Relaxed structures from a DFT study of Cd on B's site at the B core of the 90° Shockley partial in BAs (F-43m)

They can include metastable forms and reference structures, such as a clean host or a free molecule. Learned potentials proposed many of the starting structures, and made any amorphous part.

The defect in the dipole's cell (As288B287Cd, net moment 1 μB), relaxed in r2SCAN:
576
Lattice="16.5858 -16.6472 0.0114 18.557 16.6472 -0.0169 0 0 13.5337" pbc="T T T"
As 17.327 -14.207 0.022
B 19.241 -13.499 0.021
As 13.288 -11.442 0.021
As 19.155 -11.428 0.015
B 15.241 -10.739 0.02
B 21.072 -10.709 0.008
As 9.28 -8.675 0.024
As 15.206 -8.656 0.017
As 21.042 -8.655 0.007
B 11.26 -7.969 0.004
B 17.165 -7.968 0.014
As 17.184 -5.891 0.013
As 22.987 -5.919 0.003
B 24.931 -5.26 0.019
B 7.249 -5.17 0.016
B 13.272 -5.17 0.011
B 19.148 -5.205 0.008
As 24.964 -3.21 0.03
As 7.182 -3.081 0.018
As 19.233 -3.13 0.008
B 21.202 -2.45 0
B 3.155 -2.437 0.005
As 15.601 -0.335 0.01
B 0.978 0.353 0.031
B 17.578 0.355 -0.003
As 17.806 2.427 0.003
As 29.997 2.378 0.019
As 6.494 2.483 0.001
As 12.095 2.582 0.004
B 25.825 3.015 0.036
B 19.791 3.119 0.003
B 31.939 3.128 0.013
B 14.026 3.196 -0.002
As 25.849 5.133 0.019
As 14.086 5.241 0.002
As 19.891 5.194 0.005
B 27.839 5.848 0.01
B 16.026 5.91 0.002
B 21.872 5.874 0.009
As 16.05 7.967 0.003
As 21.9 7.959 0.008
B 12.189 8.642 0.011
B 17.987 8.66 0.001
B 23.869 8.653 0.014
As 12.178 10.679 0.03
As 17.962 10.729 0
As 23.847 10.749 0.007
B 14.097 11.376 -0.005
B 19.894 11.428 -0.001
As 19.796 13.504 -0.011
B 15.93 14.18 -0.007
B 26.903 -2.582 0.109
As 2.974 -0.345 0.06
B 6.748 0.384 0.076
B 11.656 0.605 0.246
As 27.21 -0.587 0.41
B 10.002 0.648 0.884
As 10.427 -2.999 1.414
As 29.486 -0.555 1.546
As 9.34 2.608 1.486
B 12.444 -2.334 1.648
B 7.362 5.965 1.639
As 14.408 -14.214 1.712
B 16.335 -13.502 1.714
As 16.239 -11.43 1.71
As 22.042 -11.405 1.691
B 12.258 -10.781 1.712
B 18.175 -10.734 1.706
As 12.237 -8.669 1.706
As 18.139 -8.662 1.704
As 23.931 -8.651 1.677
B 8.287 -7.954 1.717
B 14.214 -7.967 1.709
B 20.081 -7.966 1.7
B 25.873 -8.003 1.693
As 25.871 -5.976 1.704
As 14.233 -5.871 1.71
As 20.098 -5.901 1.7
As 8.274 -5.823 1.711
B 16.218 -5.193 1.706
B 22.046 -5.221 1.695
B 10.287 -5.106 1.652
As 22.115 -3.154 1.697
As 4.152 -3.117 1.685
As 16.306 -3.112 1.707
B 29.695 -2.581 1.697
B 24.065 -2.492 1.714
B 6.071 -2.399 1.704
B 18.295 -2.427 1.7
As 18.491 -0.353 1.689
As 24.239 -0.408 1.682
As 12.773 -0.256 1.734
B 20.491 0.341 1.666
B 33.225 0.347 1.685
B 14.729 0.379 1.71
As 3.639 2.447 1.704
As 20.749 2.41 1.689
As 14.923 2.456 1.693
B 28.872 2.986 1.707
B 16.879 3.132 1.696
B 22.783 3.074 1.692
B 5.52 3.184 1.684
B 11.21 3.327 1.67
As 28.828 5.123 1.7
As 16.97 5.203 1.694
As 22.857 5.164 1.698
As 11.213 5.327 1.684
B 24.859 5.832 1.719
B 13.152 5.948 1.693
B 18.927 5.89 1.695
As 13.159 7.98 1.701
As 18.957 7.964 1.695
As 24.87 7.952 1.708
B 15.089 8.662 1.696
B 20.911 8.653 1.697
As 15.066 10.714 1.696
As 20.885 10.734 1.694
B 16.984 11.419 1.693
B 22.831 11.44 1.695
As 16.904 13.486 1.687
B 18.809 14.198 1.69
As 18.609 16.289 1.698
B 27.8 -5.32 1.753
As 27.795 -3.292 1.798
B 3.952 0.367 1.764
As 26.74 2.315 1.777
As 6.01 -0.294 1.856
B 26.194 0.285 1.939
As 9.998 0.109 2.909
B 8.355 3.272 3.236
As 32.273 -0.383 3.345
B 23.306 0.305 3.344
B 30.232 0.312 3.318
As 8.332 5.298 3.311
As 17.332 -14.206 3.405
B 19.243 -13.496 3.405
As 13.283 -11.449 3.4
As 19.153 -11.43 3.397
B 15.238 -10.744 3.399
B 21.074 -10.727 3.389
As 9.278 -8.675 3.405
As 15.204 -8.661 3.398
As 21.039 -8.67 3.388
B 17.164 -7.971 3.395
B 22.969 -7.983 3.375
B 11.25 -7.945 3.392
As 17.184 -5.894 3.394
As 22.972 -5.944 3.385
As 11.258 -5.82 3.383
B 24.912 -5.318 3.389
B 7.211 -5.186 3.413
B 13.256 -5.153 3.402
B 19.146 -5.205 3.391
As 24.928 -3.299 3.396
As 30.632 -3.208 3.408
As 6.912 -3.122 3.421
As 13.314 -3.056 3.41
As 19.23 -3.133 3.389
B 3.162 -2.441 3.407
B 15.348 -2.405 3.403
B 21.191 -2.447 3.385
Cd 9.143 -2.172 3.381
As 21.355 -0.371 3.37
As 2.96 -0.347 3.415
As 15.565 -0.331 3.434
B 0.987 0.354 3.392
B 17.574 0.353 3.406
B 11.896 0.493 3.418
As 17.805 2.424 3.39
As 23.717 2.364 3.414
As 29.966 2.386 3.379
As 6.477 2.533 3.383
As 12.093 2.548 3.364
B 19.793 3.111 3.384
B 31.926 3.118 3.38
B 14.023 3.184 3.386
As 25.843 5.129 3.437
As 14.084 5.234 3.385
As 19.889 5.186 3.386
B 27.839 5.843 3.4
B 16.025 5.905 3.386
B 21.867 5.863 3.388
B 10.253 5.97 3.371
As 21.89 7.946 3.388
As 10.25 7.994 3.385
As 16.048 7.963 3.386
B 12.192 8.639 3.399
B 23.853 8.633 3.395
B 17.986 8.657 3.388
As 12.184 10.671 3.42
As 17.961 10.726 3.386
As 23.826 10.72 3.392
B 14.095 11.384 3.396
B 19.893 11.423 3.387
As 19.8 13.499 3.384
B 15.927 14.181 3.378
B 26.823 -2.594 3.506
B 25.815 3.009 3.478
B 6.936 0.522 3.67
As 26.514 -0.591 3.81
B 8.59 0.544 4.353
As 24.227 -0.566 4.928
As 9.204 2.535 4.926
B 33.215 0.346 5.049
B 7.371 5.953 5.027
As 14.392 -14.218 5.091
B 16.326 -13.508 5.095
As 16.233 -11.434 5.093
As 22.041 -11.399 5.085
B 12.282 -10.749 5.092
B 18.171 -10.739 5.089
As 12.253 -8.654 5.086
As 18.134 -8.668 5.087
As 23.935 -8.654 5.062
B 8.283 -7.968 5.099
B 14.223 -7.959 5.089
B 20.075 -7.976 5.08
B 25.871 -7.987 5.085
As 25.87 -5.957 5.095
As 14.241 -5.871 5.087
As 20.088 -5.915 5.082
As 8.275 -5.846 5.098
B 27.804 -5.305 5.123
B 10.296 -5.168 5.121
B 16.224 -5.193 5.086
B 22.031 -5.244 5.075
As 22.084 -3.194 5.076
As 4.127 -3.141 5.133
As 16.315 -3.116 5.088
B 24.023 -2.579 5.072
B 29.654 -2.505 5.088
B 6.024 -2.413 5.137
B 18.301 -2.427 5.081
As 18.501 -0.352 5.089
As 29.476 -0.411 5.057
B 20.479 0.346 5.071
B 3.843 0.366 5.117
B 14.591 0.376 5.141
As 14.901 2.447 5.089
As 20.735 2.416 5.082
As 3.639 2.454 5.085
B 16.87 3.123 5.082
B 22.751 3.095 5.085
B 28.954 3.089 5.098
B 5.529 3.2 5.082
B 11.147 3.184 5.052
As 11.18 5.244 5.06
As 16.965 5.197 5.08
As 22.845 5.176 5.086
As 28.879 5.177 5.087
B 13.127 5.906 5.078
B 18.926 5.883 5.08
B 24.843 5.853 5.105
As 13.145 7.954 5.087
As 18.954 7.957 5.08
As 24.862 7.957 5.091
B 15.082 8.64 5.079
B 20.908 8.643 5.082
As 15.066 10.694 5.079
As 20.879 10.724 5.083
B 16.982 11.416 5.077
B 22.821 11.422 5.089
As 16.907 13.488 5.073
B 18.816 14.198 5.078
As 18.622 16.29 5.062
As 27.793 -3.274 5.159
B 12.392 -2.356 5.167
As 5.792 -0.31 5.162
As 12.51 -0.251 5.234
As 26.987 2.349 5.166
As 10.422 -3.097 5.263
B 27.527 0.308 5.326
As 8.698 -0.29 6.406
B 9.16 -2.367 6.749
As 21.435 -0.38 6.727
B 23.486 0.305 6.7
B 30.409 0.307 6.718
As 23.756 2.371 6.746
B 8.352 3.258 6.659
As 8.324 5.285 6.712
B 10.25 5.949 6.748
As 17.328 -14.207 6.789
B 19.243 -13.5 6.787
As 13.288 -11.443 6.787
As 19.155 -11.429 6.781
B 15.241 -10.739 6.786
B 21.073 -10.711 6.772
As 9.281 -8.683 6.792
As 15.206 -8.657 6.783
As 21.042 -8.656 6.772
B 11.265 -7.989 6.793
B 17.165 -7.968 6.78
B 22.977 -7.966 6.757
As 11.282 -5.897 6.783
As 17.184 -5.891 6.78
As 22.987 -5.919 6.768
B 24.931 -5.261 6.784
B 7.244 -5.182 6.791
B 13.273 -5.179 6.785
B 19.148 -5.205 6.775
As 24.964 -3.21 6.795
As 30.632 -3.224 6.763
As 7.178 -3.094 6.78
As 13.393 -3.085 6.801
As 19.232 -3.131 6.775
B 21.202 -2.45 6.766
B 3.153 -2.439 6.819
B 15.391 -2.415 6.793
As 32.35 -0.376 6.751
As 2.979 -0.344 6.83
As 15.588 -0.338 6.789
B 0.98 0.354 6.799
B 6.754 0.378 6.826
B 17.57 0.353 6.77
As 17.802 2.425 6.775
As 29.997 2.378 6.785
As 6.499 2.476 6.763
As 12.075 2.559 6.788
B 25.824 3.014 6.804
B 19.788 3.117 6.773
B 31.938 3.128 6.779
B 14.011 3.182 6.772
As 25.848 5.131 6.787
As 14.079 5.231 6.774
As 19.889 5.192 6.774
B 27.839 5.844 6.777
B 16.021 5.904 6.771
B 21.87 5.872 6.778
As 10.249 7.979 6.757
As 16.047 7.963 6.773
As 21.898 7.956 6.777
B 12.187 8.639 6.78
B 23.867 8.648 6.783
B 17.985 8.657 6.772
As 12.177 10.677 6.798
As 17.961 10.727 6.772
As 23.844 10.743 6.779
B 14.097 11.375 6.763
B 19.893 11.426 6.776
As 19.794 13.503 6.786
B 15.929 14.179 6.763
B 26.903 -2.582 6.874
B 11.617 0.576 7.055
As 27.21 -0.587 7.176
B 9.963 0.565 7.753
As 29.485 -0.555 8.312
As 9.334 2.54 8.287
As 23.93 -8.65 8.441
B 10.282 -5.136 8.434
As 10.302 -3.014 8.407
As 24.24 -0.409 8.449
B 20.493 0.341 8.433
B 5.522 3.187 8.447
B 11.183 3.311 8.445
B 7.363 5.967 8.405
As 14.408 -14.215 8.479
B 16.335 -13.502 8.481
As 16.239 -11.43 8.476
As 22.043 -11.404 8.454
B 12.262 -10.792 8.484
B 18.176 -10.735 8.472
As 12.244 -8.688 8.481
As 18.14 -8.663 8.469
B 8.288 -7.968 8.484
B 14.217 -7.974 8.479
B 20.082 -7.967 8.465
B 25.872 -8.002 8.459
As 25.87 -5.975 8.47
As 14.238 -5.878 8.48
As 20.099 -5.903 8.465
As 8.287 -5.845 8.475
B 27.799 -5.319 8.52
B 16.223 -5.196 8.476
B 22.047 -5.22 8.46
As 22.117 -3.154 8.462
As 4.225 -3.108 8.491
As 16.322 -3.115 8.482
B 29.692 -2.581 8.463
B 24.066 -2.492 8.479
B 6.19 -2.375 8.502
B 12.399 -2.353 8.456
B 18.304 -2.428 8.471
As 18.494 -0.354 8.456
As 12.74 -0.28 8.528
B 33.226 0.347 8.453
B 3.964 0.369 8.53
B 14.706 0.369 8.488
As 26.74 2.313 8.544
As 3.643 2.449 8.47
As 14.908 2.444 8.466
As 20.751 2.41 8.456
B 28.872 2.983 8.474
B 16.87 3.128 8.466
B 22.784 3.075 8.46
As 28.829 5.119 8.467
As 16.966 5.199 8.463
As 22.859 5.165 8.465
As 11.205 5.313 8.455
B 24.859 5.832 8.487
B 13.142 5.939 8.462
B 18.927 5.891 8.464
As 13.155 7.973 8.47
As 18.96 7.966 8.464
As 24.874 7.951 8.475
B 15.084 8.657 8.464
B 20.917 8.66 8.466
As 15.063 10.711 8.465
As 20.898 10.743 8.466
B 16.98 11.418 8.463
B 22.851 11.452 8.47
As 16.898 13.485 8.461
B 18.801 14.197 8.468
As 18.609 16.289 8.465
As 27.793 -3.292 8.564
As 6.037 -0.274 8.624
B 26.195 0.284 8.705
As 9.855 -0.238 9.794
B 8.352 3.279 10.005
B 22.968 -7.98 10.138
As 11.261 -5.841 10.149
B 9.41 -2.298 10.074
As 21.359 -0.371 10.136
As 32.271 -0.383 10.111
B 23.309 0.305 10.111
B 30.231 0.311 10.085
As 29.966 2.385 10.146
As 12.034 2.488 10.131
B 31.928 3.114 10.148
As 8.331 5.301 10.073
B 10.249 5.974 10.137
B 15.918 14.181 10.145
As 17.333 -14.207 10.171
B 19.244 -13.496 10.171
As 13.286 -11.456 10.17
As 19.154 -11.43 10.163
B 15.24 -10.747 10.167
B 21.074 -10.726 10.154
As 9.28 -8.684 10.173
As 15.208 -8.665 10.166
As 21.039 -8.669 10.154
B 11.254 -7.96 10.163
B 17.167 -7.974 10.162
As 17.189 -5.898 10.162
As 22.972 -5.942 10.15
B 24.912 -5.317 10.155
B 13.258 -5.16 10.17
B 19.15 -5.207 10.158
B 7.304 -5.113 10.174
As 24.928 -3.299 10.163
As 30.626 -3.208 10.175
As 13.324 -3.061 10.176
As 19.241 -3.134 10.156
As 7.292 -2.977 10.169
B 3.185 -2.438 10.172
B 15.359 -2.406 10.171
B 21.198 -2.447 10.152
As 2.97 -0.345 10.18
As 15.571 -0.332 10.2
B 0.991 0.354 10.158
B 11.801 0.404 10.199
B 17.578 0.354 10.171
As 17.808 2.426 10.155
As 23.719 2.363 10.181
As 6.472 2.553 10.154
B 25.815 3.008 10.246
B 13.984 3.147 10.153
B 19.798 3.116 10.15
As 25.844 5.127 10.204
As 14.066 5.212 10.152
As 19.896 5.195 10.152
B 27.84 5.837 10.168
B 16.013 5.893 10.153
B 21.879 5.878 10.155
As 10.248 7.996 10.15
As 16.043 7.956 10.153
As 21.911 7.97 10.155
B 12.19 8.64 10.165
B 17.984 8.654 10.154
B 23.886 8.672 10.161
As 12.182 10.671 10.186
As 17.962 10.725 10.153
As 23.879 10.783 10.157
B 14.092 11.384 10.162
B 19.896 11.425 10.154
As 19.813 13.5 10.15
B 26.823 -2.594 10.273
B 6.925 0.557 10.452
As 26.515 -0.591 10.577
B 8.57 0.559 11.159
As 24.228 -0.566 11.696
As 9.194 2.529 11.682
As 23.933 -8.647 11.826
B 20.077 -7.977 11.848
B 25.87 -7.984 11.85
As 20.09 -5.916 11.85
B 22.033 -5.244 11.843
B 10.275 -5.125 11.841
As 22.086 -3.194 11.845
As 16.33 -3.117 11.846
As 10.296 -3.001 11.789
B 24.024 -2.579 11.841
B 18.312 -2.427 11.844
As 29.476 -0.411 11.824
B 20.484 0.347 11.835
B 33.215 0.345 11.814
As 14.901 2.447 11.849
As 20.739 2.418 11.847
B 16.871 3.125 11.844
B 11.134 3.19 11.815
As 11.177 5.245 11.822
As 16.967 5.199 11.844
B 13.123 5.907 11.843
B 18.929 5.888 11.844
B 7.367 5.963 11.785
As 18.96 7.963 11.844
B 15.08 8.64 11.844
B 20.917 8.654 11.847
As 15.064 10.694 11.843
As 20.894 10.736 11.844
B 16.98 11.416 11.841
B 22.845 11.44 11.846
As 16.902 13.488 11.833
B 18.809 14.197 11.833
As 18.622 16.29 11.826
As 14.393 -14.219 11.859
B 16.327 -13.509 11.862
As 16.234 -11.435 11.86
As 22.039 -11.393 11.854
B 12.284 -10.754 11.859
B 18.172 -10.74 11.857
As 12.256 -8.66 11.852
As 18.136 -8.669 11.855
B 8.287 -7.967 11.864
B 14.225 -7.962 11.855
As 25.87 -5.955 11.861
As 14.244 -5.874 11.854
As 8.287 -5.844 11.861
B 27.803 -5.304 11.889
B 16.228 -5.195 11.852
As 27.791 -3.273 11.927
As 4.207 -3.125 11.856
B 29.652 -2.505 11.855
B 6.15 -2.375 11.86
B 12.355 -2.34 11.885
As 18.509 -0.352 11.853
As 5.8 -0.291 11.936
B 3.843 0.366 11.887
B 14.601 0.378 11.902
As 26.987 2.349 11.933
As 3.637 2.456 11.853
B 22.754 3.098 11.85
B 28.954 3.088 11.866
B 5.523 3.208 11.852
As 22.849 5.181 11.852
As 28.879 5.175 11.855
B 24.846 5.857 11.87
As 13.144 7.954 11.851
As 24.87 7.965 11.858
As 12.526 -0.248 11.988
B 27.527 0.308 12.093
As 8.688 -0.258 13.157
B 9.154 -2.328 13.391
B 8.335 3.285 13.395
B 22.977 -7.966 13.525
As 11.274 -5.861 13.524
As 30.633 -3.223 13.529
As 13.391 -3.079 13.526
B 15.393 -2.412 13.529
As 21.435 -0.38 13.494
As 32.351 -0.376 13.517
B 23.487 0.305 13.467
B 30.41 0.307 13.485
As 23.757 2.372 13.512
As 8.318 5.303 13.471
B 10.25 5.955 13.511
As 10.25 7.983 13.522
